DFT results

monoclinic K4CdZnGe2 (#12) by DFT-r2SCAN → convex hull distance ΔE_hull 2 meV per atom, cohesion energy 1.92 eV/atom, density ρ 3.08 g/cm^3
Ti6PtBi (Pm-3) by DFT-r2SCAN → 6p orbital population per Bi atom (occupied states) 3.8, occupied Bi 6p band center relative to the Fermi level -4.11 eV
orthorhombic Hf2TiN3 (#71) by DFT-r2SCAN → absolute local spin moment on Ti including SOC 0.53 Bohr magnetons
trigonal CdInPuBr6 (#163) by DFT-HSE06 → computed band gap Eg 2.60 eV
rhombohedral CsNaHg2I6 (#148) by r2SCAN+rVV10 → formation energy from the elements -0.79 eV/atom
RbNaCe2S4 (Imma) by r2SCAN+rVV10 → magnetic moment 0.25 μB/atom
KFeRhSe3 (P-1) by DFT-r2SCAN → 4p orbital population per Se atom (occupied states) 4.6, occupied Se 4p band center relative to the valence band maximum -3.60 eV
orthorhombic PtSn2 (#58) by DFT-r2SCAN → stiffness matrix element C11 127 GPa, stiffness matrix element C12 109 GPa, stiffness matrix element C13 77.8 GPa, stiffness matrix element C22 151 GPa, stiffness matrix element C23 75.5 GPa, stiffness matrix element C33 77.6 GPa
orthorhombic SrRh5Sb3 (#63), 121Sb Mössbauer spectrum by DFT-r2SCAN → site-averaged isomer shift δIS (rel. to InSb) 2.17 mm/s
orthorhombic ScCoC2 (#38) by DFT-r2SCAN → bulk modulus 194 GPa
monoclinic Ca3Cu7Si4 (#12) by DFT-r2SCAN → interband part of Im ε(ω) at a photon energy of 3 eV 11, interband part of Im ε(ω) at a photon energy of 5 eV 6.3
cubic ordered Sn0.125Ge0.875 (#215) by DFT-r2SCAN → Ge–Ge nearest-neighbor distance 2.48 Å, dNN(Sn–Ge) 2.59 Å
trigonal Ti3SBr6Cl (#156) by r2SCAN+U+rVV10 shifted to the HSE06 gap → computed offset of the absorption onset above the band gap 0.07 eV, photon energy hν at the 10 per micron onset of direct absorption 3.56 eV, absorption coefficient at 589 nm from direct transitions 0.00 per μm, maximum theoretical PV efficiency for a 0.5-micrometer-thick absorber (direct absorption only) 13.9 %
tetragonal Co4AgAl5 (#123) by DFT-r2SCAN → logarithmic derivative of the magnetic moment with respect to volume 2.76, hydrostatic bulk modulus 154 GPa
orthorhombic Ti6Co5Pd (#71) by DFT-r2SCAN → 3d orbital population per Ti atom (occupied states) 2.9, occupied Ti 3d band center relative to the Fermi level -2.29 eV, 3d orbital population per Co atom (occupied states) 7.8, occupied Co 3d band center relative to the Fermi level -2.71 eV, 4d orbital population per Pd atom (occupied states) 9.1, occupied Pd 4d band center relative to the Fermi level -4.55 eV
LuMo6S8 (R-3) by DFT-r2SCAN → unscreened plasma energy of the conduction electrons 1.50 eV, unscreened plasma energy (minimum over polarisation directions) 0.99 eV, lowest plasmon frequency 21.90 eV, percentage of solar radiation absorbed by an opaque slab 60 %, visible light transmittance of a 10 nm film 24 %, hyperbolic window width 0.00 eV
monoclinic K2NiIO6 (#12) by DFT-r2SCAN → me*[010] 2.8 m0, me*[001] 8.3 m0
AcZnSbO5 (C2/c) by r2SCAN shifted to the HSE06 gap → photon energy hν at the 1 per micron onset of direct absorption 4.26 eV, computed offset of the absorption onset above the band gap 0.24 eV, photon energy hν at the 10 per micron onset of direct absorption 5.15 eV, absorption coefficient at 589 nm from direct transitions 0.00 per μm, maximum theoretical PV efficiency for a 0.5-micrometer-thick absorber (direct absorption only) 0.0 %
hexagonal NbAs (#187) by DFT-r2SCAN → CIELAB lightness 76, CIE 1976 a* coordinate 1, colour coordinate b* 5, metric chroma C*ab 5
monoclinic In2S3 (#12) by DFT-r2SCAN → valence-band separation Ev1 − Ev2 0.45 eV
paraelectric hexagonal YMnO3 by r2SCAN+U shifted to the HSE06 gap → RI at 589 nm (polarization ⊥ c) 2.29, refractive index n in the crystallographic c direction at λ = 589 nm 2.18 [measured: YMnO3 (hexagonal, P63cm): refractive index 4 (far infrared, 15 to 50 cm-1, far-infrared transmission)]
hexagonal Hf3Zr3GeSb2 (#189) by DFT-r2SCAN → maximum ρλ over the transport axes 49.9 ×10⁻¹⁶ Ω m²
monoclinic Y2Ni2Cu3 (#12) by DFT-r2SCAN (remark: metallic, and in good metals electrons carry most of the heat) → ratio of bulk to shear moduli (K/G) 2.92, longitudinal speed of sound 4.61 km s⁻¹, transverse acoustic velocity 2.24 km s⁻¹, average elastic wave velocity vm 2.51 km s⁻¹, TD 297 K, minimum phonon thermal conductivity 0.79 W/(m K)
trigonal Sr3RhRu2O9 (#164) by DFT-r2SCAN → saturation magnetization 0.37 T, electron spin polarisation at εF -43 %
tetragonal WPt3Zn2 (#123) by DFT-r2SCAN → interband part of Im ε(ω) at a photon energy of 3 eV 14, interband part of Im ε(ω) at a photon energy of 5 eV 8.5
Tb3Al (Pm-3m) by DFT-r2SCAN (remark: 4f moments left out) → logarithmic derivative of the magnetic moment with respect to volume 4.83, hydrostatic bulk modulus 51.3 GPa
trigonal CsKCd2BiSb (#156) by r2SCAN+rVV10 → cadmium 4d density of states at the Fermi energy per eV per cadmium atom 0.001, bismuth 6s density of states at the Fermi energy per eV per bismuth atom 0.00, bismuth 6p density of states at the Fermi energy per eV per bismuth atom 0.056, antimony 5s density of states at the Fermi energy per eV per antimony atom 0.00, antimony 5p density of states at the Fermi energy per eV per antimony atom 0.003
tetragonal Cu2AgAu (#123) by DFT-r2SCAN → copper 3d density of states at the Fermi energy per eV per copper atom 0.088, silver 4d density of states at the Fermi energy per eV per silver atom 0.049, gold 5d density of states at the Fermi energy per eV per gold atom 0.082
Ba2Al2Sn5 (P4/mmm) by DFT-r2SCAN → principal EFG component Vzz at the Al site -1.11 ×10²¹ V/m², η of the EFG at Al 0.00, abs(CQ) for Al 3.94 MHz, position of the highest-frequency peak in the aluminum NQR spectrum 1.18 MHz
As2O3 (P21) by r2SCAN + SOC → energy separation of the spin-split valence bands 0.00 meV, CB spin splitting 43 meV
trigonal Ba3NiRuIrO9 (#164) by DFT-HSE06 → highest Ni on-site moment magnitude within atom-centered spheres 1.76 Bohr magnetons, highest Ru on-site moment magnitude within atom-centered spheres 1.53 Bohr magnetons, highest Ir on-site moment magnitude within atom-centered spheres 0.83 Bohr magnetons, highest O on-site moment magnitude within atom-centered spheres 0.24 Bohr magnetons
monoclinic RbCeGaS4 (#11) by r2SCAN+rVV10 → me*[100] 21 m0, me*[010] 35 m0